Q: What does GGA-PBEsol give for PdSbAs (space group Pmn2₁, No. 31)?
A: The elastic Debye temperature is 253.8 K.

Q: What does GGA-PBEsol give for ZnH₂CdO₂Cl₂ (space group P3m1, No. 156)?
A: The elastic Debye temperature is 228.1 K.

Task: estimate the GGA-PBEsol result for ordered YAs₀.₂₅Sb₀.₇₅ (space group Cmmm, No. 65).
Answer: elastic Debye temperature 285.3 K

Task: estimate the GGA-PBEsol result for Ti2ZrMoC4 (space group Pmmm).
Answer: elastic Debye temperature 823.1 K

Q: What does GGA-PBEsol give for Cu₂Ir (space group C2/m, No. 12)?
A: The elastic Debye temperature is 320.0 K.

Task: estimate the GGA-PBEsol result for CuYP₂ (space group I-4m2, No. 119).
Answer: elastic Debye temperature 459.3 K

Q: What does GGA-PBEsol give for Sr₂BaSb₂ (space group P-3m1, No. 164)?
A: The elastic Debye temperature is 173.7 K.

Task: estimate the GFN1-xTB (tight binding) result for WGe₅C₆ (space group C222, No. 21).
Answer: elastic Debye temperature 499.7 K

Task: estimate the PET-OMat-S (machine-learned potential) result for Ga₅PAs₂Sb₂ (space group Imm2, No. 44).
Answer: elastic Debye temperature 298.5 K

Task: estimate the SevenNet-0 (machine-learned potential) result for HfSnO₃ (space group R3m, No. 160).
Answer: elastic Debye temperature 320.0 K

Q: What does SevenNet-0 (machine-learned potential) give for CoMn₃B₂ (space group Fmm2, No. 42)?
A: The elastic Debye temperature is 554.5 K.

Q: What does GGA-PBEsol give for Cs2PbSe2O8 (space group R-3m)?
A: The elastic Debye temperature is 202.3 K.

Q: What does GGA-PBEsol give for Te (space group R-3)?
A: The elastic Debye temperature is 167.9 K.
Experiment gives Te (P3121) a Debye temperature of 153 K (low-temperature value).

Q: What does r²SCAN give for MgWRh2 (space group P4/mmm)?
A: The elastic Debye temperature is 395.2 K.

Task: estimate the rVV10 result for Tl₄H₄TeSe₃ (space group P1, No. 1).
Answer: elastic Debye temperature 113.5 K

Q: What does B3LYP give for MoLuO₄I (space group C2/m, No. 12)?
A: The elastic Debye temperature is 266.2 K.

Q: What does GGA-PBEsol give for In₂HgCaF₁₀ (space group P-1, No. 2)?
A: The elastic Debye temperature is 224.1 K.

Q: What does PET-MAD-S 1.6+D3(BJ) (machine-learned potential) give for ordered Ga₀.₈Al₀.₂As (space group R3m, No. 160)?
A: The elastic Debye temperature is 333.8 K.

Q: What does PET-OMat-S (machine-learned potential) give for AlIn₂As₂P (space group Cm, No. 8)?
A: The elastic Debye temperature is 290.1 K.

Task: estimate the GGA-PBEsol result for SiSO (space group I212121).
Answer: elastic Debye temperature 414.3 K

Task: estimate the GGA-PBEsol result for HfPSe (space group Immm, No. 71).
Answer: elastic Debye temperature 386.2 K

Task: estimate the GGA-PBEsol result for MgCd₃STe₃ (space group P3m1, No. 156).
Answer: elastic Debye temperature 169.2 K

Q: What does r²SCAN give for MgNi2Ga (space group P4/mmm)?
A: The elastic Debye temperature is 406.6 K.

Q: What does GGA-PBEsol give for WPt4 (space group I4/m)?
A: The elastic Debye temperature is 327.9 K.

Task: estimate the r²SCAN result for RhW (space group P4/mmm, No. 123).
Answer: elastic Debye temperature 431.0 K

Task: estimate the GGA-PBEsol result for Li3AgGe2O6 (space group P21).
Answer: elastic Debye temperature 357.5 K

Q: What does r²SCAN give for Sc₂S₃ (scandium(III) sulfide) (space group C2/c, No. 15)?
A: The elastic Debye temperature is 461.3 K.

Task: estimate the GGA-PBEsol result for SnIrTe₄ (space group C2/m, No. 12).
Answer: elastic Debye temperature 185.4 K

Q: What does GGA-PBEsol give for ScCuTe₂ (space group I-42d, No. 122)?
A: The elastic Debye temperature is 122.9 K.

Q: What does HSE give for Mg2PtZn (space group P4/mmm)?
A: The elastic Debye temperature is 274.5 K.

Q: What does PET-OMat-S (machine-learned potential) give for Ga₂FeSe₄ (space group I-42m, No. 121)?
A: The elastic Debye temperature is 232.4 K.

Q: What does r²SCAN give for MgSn2 (space group R-3m)?
A: The elastic Debye temperature is 211.3 K.